At the LDA level, the (110) Y₃Cu₄Si₂ surface (space group C2/m) (7.6 Å thin film) shows a density of states N(E) averaged over approximately E_F ± 0.2 eV of 0.626 states/eV per atom.
At the HSEsol level, a neutral Rh-on-La antisite in MgLaRh4 (space group F-43m) (24-atom cell) shows a density of states N(E) averaged over approximately E_F ± 0.4 eV of 0.572 states/eV per atom.
At the PBEsol level, In substituting for Sn in Ca2Pt2Sn (space group C2/m) (1 in 6) shows a ΔE_sub of 0.35 eV.
According to r2SCAN, Ag substituting for Cu in 2H-YCuO2 (space group P63/mmc) (1 in 8) has a unit-cell parameter a of 3.527 Å, a length of lattice vector c of 11.49 Å, a ⟨d⟩ from the doped site to its 2 NNs of 2.016 Å and a change in average atomic volume of 0.808 %.
At the LDA level, the (112̄0) ordered Na₀.₅Li₀.₅BeP surface (space group P3̄m1) (7.3 Å thin film) shows a conduction band minimum below the vacuum level of 3.36 eV.
According to r2SCAN, the (001) surface of V3Cu2 (space group I4/mmm) (20.6 Å film) has a density of states N(E) averaged over approximately E_F ± 0.2 eV of 0.825 states/eV per atom.
At the r2SCAN level, Sb on the S site (Sb_S) (4-fold site) in Ba₂Cu₃VS₆ (space group C2/c) (substituted fraction x = 1/12) shows a unit-cell parameter a of 15.38 Å, a cell length b of 9.013 Å, a length of lattice vector c of 10.86 Å, a ⟨d⟩ from the doped site to its 4 NNs of 2.572 Å and a change in average atomic volume of 2.580 %.
According to r2SCAN, As substituting for Ge in Zr3Ti3Ge2Si (space group P31m) (1 in 12) has a ΔE_sub of -1.06 eV.
At the HSE06 level, a neutral Nb vacancy in ZnNbF6 (space group R-3) (32-atom cell) (remark: doubtful: the run may have ended in a false, metastable or unconverged electronic or spin state) shows a density of states N(E) averaged over approximately E_F ± 0.4 eV of 0.567 states/eV per atom.
According to HSE06, Ta on the Hf site (TaHf) in Ba₃Hf₂ZrO₉ (space group P3̄m1) (substituted fraction x = 1/6) (remark: doubtful) has a total spin magnetic moment of the cell of 0.250 Bohr magnetons and a maximum spin magnetic moment on a single atom of 0.099 Bohr magnetons.
According to PBEsol, the (010) MgLa₂Pt₂Al₃ surface (space group Cm) (8.7 Å thin film) has an E_vac − E_F of 3.72 eV.
At the PBEsol+D3 level, the (010) ordered Mg₀.₅Zn₀.₅S surface (space group Pmc2₁) (13.5 Å thin film) (remark: doubtful: it includes the strain energy of another functional's geometry) shows a surface energy γ of 0.81 J m-2.
According to r2SCAN, a neutral Hf vacancy defect (VHf) (site 3 of 3) in Hf₃Ta₃NbC₇ (space group P1) (supercell size: 28 atoms) has an average outward relaxation of the first-neighbor shell around the defect of 0.067 Å and a maximum atomic displacement in the host lattice of 0.135 Å.
At the rev-vdW-DF2 level, SrAl₂Ge₂O₈ (space group P3̄) shows a m_e* of 0.44 m_e.
At the LDA level, Y₃ScAg₂ (space group P4/mmm) shows a density of states N(E) averaged over approximately E_F ± 0.2 eV of 1.071 states/eV per atom.
At the SevenNet-0 (machine-learned potential) level, a neutral Se interstitial in K2PbHfSe4 (space group P2/m) (32-atom cell, from the pure elements) shows an E_f of 0.15 eV.